We ran GGA-PBEsol on randomly placed Os atoms on Si sites in OsSi in Pm-3m (6.1 per 100 lattice sites, or 12% of the Si sites, begun with parallel moments) (remark: relaxed without spin) and found that its mean absolute value of the on-site magnetic moments mi is 0.00 μB and its max. abs. site magnetic moment is 0.71 μB. When antisite disorder in Al3V in I4/mmm (D022 structure, long-range order parameter 0.75, where 1 is ordered and 0 random, begun with parallel moments) is calculated with r²SCAN on PBEsol geometries (remark: some moments ended antiparallel, which may not be the lowest order; this functional tends to overestimate metals' moments), the mean absolute value of the on-site magnetic moments mi is 0.08 μB and the max. abs. site magnetic moment is 1.62 μB. When randomly distributed substitutional Co on Si sites in CoSi2 (cobalt disilicide) in Fm-3m (5.8 per 100 lattice sites, i.e. 9% of the Si sublattice, ferromagnetic initialization) is calculated with GGA-PBEsol, the mean absolute value of the on-site magnetic moments mi is 0.06 μB and the max. abs. site magnetic moment is 1.24 μB.